Computed values

crystal & symmetry & theory & volume [Å³/atom] \\
\hline
TiSn$_2$Se$_6$ & No. 162 & HSE06+D3(BJ) & 23.6 \\